Q: What does PBEsol+D3 give for COTe (space group R3m) (at 2 GPa)?
A: The direction-averaged hole mass mh (harmonic mean) is 1.066 m_e.